DFT results

crystal  system  functional  remark  result
B absorbed interstitially just beneath the CoSi<sub>2</sub>(110) surface with Co/Si termination  B in its lowest-energy position at 2.15–4.3 Å depth, 1.2 atoms nm⁻²  BEEF-vdW on rescaled rev-vdW-DF2 geometries  the same calculation in rev-vdW-DF2 missed its lab check on pure metals  absorption energy of B relative to BH<sub>3</sub>(g) − 3/2 H<sub>2</sub>(g) (negative = exothermic) 0.68 eV; ΔE relative to on-surface B 0.75 eV
subsurface phosphorus occupying an interstitial position in Pd(100)  P in its lowest-energy position at 2.15–4.3 Å depth, 1.6 atoms nm⁻²  BEEF-vdW on rescaled rev-vdW-DF2 geometries  the same calculation in rev-vdW-DF2 missed its lab check on pure metals  absorption energy of P relative to PH<sub>3</sub>(g) − 3/2 H<sub>2</sub>(g) (negative = exothermic) -1.52 eV; ΔE relative to on-surface P 1.07 eV
subsurface sulfur occupying an interstitial position in Ti(0001)  S in its lowest-energy position at 2.15–4.3 Å depth, 1.9 atoms nm⁻²  RPBE on rescaled rev-vdW-DF2 geometries  the same calculation in rev-vdW-DF2 missed its lab check on pure metals; magnetic, but relaxed without spin  reaction energy for H<sub>2</sub>S(g) → S(absorbed) + H<sub>2</sub>(g) (negative if exothermic) -1.68 eV; ΔE relative to on-surface S 1.30 eV
subsurface Si (interstitial) at stepped Mo(321)  Si in its lowest-energy position at 2.15–4.3 Å depth, 1.8 atoms nm⁻²  rev-vdW-DF2  this method missed its lab check on pure metals; metastable, as a structure with a displaced host atom lies over 1 eV lower  absorption energy (Si taken from solid Si, negative if exothermic) 5.23 eV; ΔE relative to on-surface Si 6.79 eV
subsurface interstitial O under the Si/Ti-terminated C54-TiSi2(131) surface  axes a < b < c, 1.4 O atoms/nm², most stable site up to 2.15 Å deep  r²SCAN+rVV10 on rescaled rev-vdW-DF2 geometries  the same calculation in rev-vdW-DF2 missed its lab check on pure metals; run without spin, though it may be magnetic  reaction energy for H<sub>2</sub>O(g) → O(absorbed) + H<sub>2</sub>(g) (negative if exothermic) 0.29 eV; ΔE relative to on-surface O 2.32 eV
interstitial S beneath the Si-terminated (011) surface of MnP-type RhSi  with b < a < c, S loading of 1.3 atoms/nm², energetically preferred site 2.15 to 4.3 Å deep  RPBE on rescaled rev-vdW-DF2 geometries  the same calculation in rev-vdW-DF2 missed its lab check on pure metals; a whole plane shifted sideways, so it may depend on the slab's size  reaction energy for H<sub>2</sub>S(g) → S(absorbed) + H<sub>2</sub>(g) (negative if exothermic) 3.21 eV; ΔE relative to on-surface S 3.73 eV
subsurface nitrogen occupying an interstitial position in W(100)  N in its lowest-energy position at 2.15–4.3 Å depth, 1.2 atoms nm⁻²  r²SCAN+rVV10 on rescaled rev-vdW-DF2 geometries  the same calculation in rev-vdW-DF2 missed its lab check on pure metals  absorption energy of N relative to NH<sub>3</sub>(g) − 3/2 H<sub>2</sub>(g) (negative = exothermic) 1.98 eV; ΔE relative to on-surface N 3.14 eV
subsurface sulfur occupying an interstitial position in Ru(10-10)  S in its lowest-energy position at 2.15–4.3 Å depth, 1.4 atoms nm⁻²  rev-vdW-DF2  this method missed its lab check on pure metals; metastable, as a structure with a displaced host atom lies lower  reaction energy for H<sub>2</sub>S(g) → S(absorbed) + H<sub>2</sub>(g) (negative if exothermic) 3.70 eV; ΔE relative to on-surface S 6.52 eV